Computed values

| Compound | System | Functional | Shortest distance from the molecule's O to the surface's Zr [Å] | Shortest distance from the molecule's H to the surface's O [Å] | Maximum O-H bond elongation upon adsorption [%] | Adsorbate net charge from Bader analysis [e] |
|---|---|---|---|---|---|---|
| hydroxylated (-111) surface of monoclinic ZrO2, with 4.5 bridging OH groups per nm² | H2O adsorbed on a full inhibitor layer of ethanol (bound by EtOH + OH* → C2H5O* + H2O; 4.5 per nm²), 1.33 nm² supercell | r2SCAN+rVV10 | 2.28 | 1.50 | 8 | 0.00 |